Simulation summary

According to r²SCAN, B4VY (P6/mmm) has a crystal density of 5.243 g cm⁻³, an average nearest-neighbour interatomic distance of 2.025 angstrom, an a of 3.087 angstrom, a c lattice constant of 7.024 angstrom and a mean Y-site bond distance (CN = 12) of 2.685 angstrom.

According to GGA-PBEsol, Ti3RhPt2 (P4/mmm) has a crystal density of 11.90 g cm⁻³, an average nearest-neighbour interatomic distance of 2.711 angstrom, an a of 2.822 angstrom, a c lattice constant of 11.16 angstrom and a mean Ti-site bond distance (CN = 12) of 2.759 angstrom.

At the r²SCAN level, Sb2Sn3 (P-3m1) shows a crystal density of 6.486 g cm⁻³, an average nearest-neighbour interatomic distance of 3.133 angstrom, an a of 5.302 angstrom, a c lattice constant of 6.308 angstrom and a d_avg (Sn site to first-shell neighbours) of 3.224 angstrom.

According to HSE, CsF3K2 (P-3m1) has a crystal density of 3.373 g cm⁻³, an average nearest-neighbour interatomic distance of 2.768 angstrom, an a of 3.952 angstrom, a c lattice constant of 9.759 angstrom and a mean F-site bond distance (CN = 6) of 2.806 angstrom.

According to r²SCAN, BaGa2Te4 (P4/nbm) has a crystal density of 5.213 g cm⁻³, an average nearest-neighbour interatomic distance of 2.783 angstrom, an a of 8.603 angstrom, a c lattice constant of 6.776 angstrom and a mean Ga-site bond distance (CN = 4) of 2.644 angstrom.

According to r²SCAN, Ag2Li2P2Sr (R-3m) has a crystal density of 4.837 g cm⁻³, an average nearest-neighbour interatomic distance of 2.667 angstrom, an a of 4.356 angstrom, a c lattice constant of 23.77 angstrom and a mean Ag-site bond distance (CN = 11) of 2.825 angstrom.

At the r²SCAN level, SeTe3Zn4 (Amm2) shows a crystal density of 5.544 g cm⁻³, an average nearest-neighbour interatomic distance of 2.555 angstrom, an a of 4.251 angstrom, a b of 8.496 angstrom, a c lattice constant of 12.00 angstrom and a mean Zn-site bond distance (CN = 4) of 2.602 angstrom.

According to r²SCAN+D3(BJ), HgGaI4 (P-1) has a crystal density of 5.503 g cm⁻³, an average nearest-neighbour interatomic distance of 2.566 angstrom, an a of 7.237 angstrom, a b of 7.321 angstrom, a c lattice constant of 10.48 angstrom and a d_avg (I site to first-shell neighbours) of 2.614 angstrom.

According to r²SCAN, Al4YZr5 (P4/mmm) has a crystal density of 5.231 g cm⁻³, an average nearest-neighbour interatomic distance of 2.983 angstrom, an a of 3.059 angstrom, a c lattice constant of 22.15 angstrom and a d_avg (Zr site to first-shell neighbours) of 2.984 angstrom.

At the HSE level, Br5MoORb2 (I4mm) shows a crystal density of 3.764 g cm⁻³, an average nearest-neighbour interatomic distance of 2.638 angstrom, an a of 7.612 angstrom, a c lattice constant of 10.39 angstrom and a mean Rb-site bond distance (CN = 12) of 3.776 angstrom.

At the GGA-PBEsol level, MgPbS6Sn4 (P2/m) shows a crystal density of 5.368 g cm⁻³, an average nearest-neighbour interatomic distance of 2.763 angstrom, an a of 7.053 angstrom, a b of 4.025 angstrom, a c lattice constant of 9.792 angstrom and a ∠(a, c) of the conventional cell of 90.52 degrees.

According to r²SCAN, AlCuZr2 (I4/mmm) has a crystal density of 6.207 g cm⁻³, an average nearest-neighbour interatomic distance of 2.901 angstrom, an a of 4.382 angstrom, a c lattice constant of 7.605 angstrom and a mean Cu-site bond distance (CN = 12) of 2.967 angstrom.